## beta-Ti, at 2 GPa
MEAM (force field) results
ΔH relative to P6/mmm: -123.7 meV atom⁻¹

## In4AlGa3N7P (Pm), +4.5% biaxial strain in the (001) plane
PBE results
maximum distance from P to its first-shell neighbors: 2.510 Å
(001) out-of-plane strain: -3.386 %